Computed values

[TASK] Si vacancy near the SiO₂/Si₀.₇₅Ge₀.₂₅(001) interface (Si₀.₇₅Ge₀.₂₅ strained to Si), 5.0 angstroms inside the Si₀.₇₅Ge₀.₂₅ from interface 1, at a site with 1 Ge and 3 Si bonds (remark: one site in one model; not converged with the cell's size; the same calculation in HSE06 missed its lab check): E_t − E_v (-1/-2), Si₀.₇₅Ge₀.₂₅ = 0.54 eV